Simulation summary

Within HISS, the Hf$_{\mathrm{Si}}$-V$_{\mathrm{N}}$ associate in beta-N$_4$Si$_3$ [P6$_3$/m] (3-fold Si-coordinated N site, mean distance 1.73 Å, total magnetic moment 0 μB for q = -1 and 1 μB for q = -2, metastable configuration for q = -2) (remark: this method missed its lab check) is found to have a transition level ε(−/2−) measured from the VBM of 5.62 eV and a transition level ε(−/2−) measured down from the CBM of 1.00 eV.